DFT results

Formula & Space group & Case & Theory & Remark & Surface energy [J/m2] \\
\hline
trigonal MgBeZn$_{2}$Te$_{4}$(11$\bar{2}$0) slab & P3m1, #156 & d$_{slab}$ = 6.4 Å & r2SCAN+SOC & doubtful: it includes the strain energy of another functional's geometry & 0.3 \\
Zr2PbC & P63/mmc & (11-20) surface, 5.1 Å film & HSE06 & doubtful: it includes the strain energy of another functional's geometry & 1.9 \\